Calculated properties

r²SCAN gives ordered Sr0.5Ca0.5Ga2O4 [P2_1, #4] (remark: without LO-TO splitting) a highest phonon wavenumber at q = 0 (without LO–TO splitting) of 783 1/cm.
HSEsol gives orthorhombic Bi2Nb2O9Sr (remark: without LO-TO splitting) a highest phonon wavenumber at q = 0 (without LO–TO splitting) of 922 1/cm.
r2SCAN0 predicts that Ruddlesden-Popper Ba2O4Sn [I4/mmm, #139] (remark: without LO-TO splitting) has a highest phonon wavenumber at q = 0 (without LO–TO splitting) of 634 1/cm.
r2SCAN0 gives Sr12Al14O33 (strontium aluminum oxide) [P1, #1] (remark: without LO-TO splitting) a highest phonon wavenumber at q = 0 (without LO–TO splitting) of 933 1/cm.
HSE06 predicts that Ca2ScNbO6 [P21/c] (remark: without LO-TO splitting) has a highest phonon wavenumber at q = 0 (without LO–TO splitting) of 810 1/cm.
r2SCANh predicts that LaAgO2 (lanthanum silver oxide) [R-3m, #166] (remark: without LO-TO splitting) has a highest phonon wavenumber at q = 0 (without LO–TO splitting) of 580 1/cm.
r²SCAN predicts that B2MgO5Sr [P2_1/c, #14] (remark: without LO-TO splitting) has a highest phonon wavenumber at q = 0 (without LO–TO splitting) of 1440 1/cm.
r²SCAN predicts that Li11ZrAs5 (lithium zirconium arsenide) [Cm, #8] (remark: without LO-TO splitting) has a highest phonon wavenumber at q = 0 (without LO–TO splitting) of 479 1/cm.
r²SCAN gives PbLu2Se4 (lead lutetium selenide) [Pnma, #62] (remark: without LO-TO splitting) a highest phonon wavenumber at q = 0 (without LO–TO splitting) of 213 1/cm.
r2SCAN0 predicts that Sr3Sc4O9 (strontium scandium oxide) [R3, #146] (remark: without LO-TO splitting) has a highest phonon wavenumber at q = 0 (without LO–TO splitting) of 758 1/cm.
r2SCAN+rVV10 predicts that Lu6WO12 [R-3] (remark: without LO-TO splitting) has a highest phonon wavenumber at q = 0 (without LO–TO splitting) of 808 1/cm.
r²SCAN gives SnV4O12 [P-1] (remark: without LO-TO splitting) a highest phonon wavenumber at q = 0 (without LO–TO splitting) of 1074 1/cm.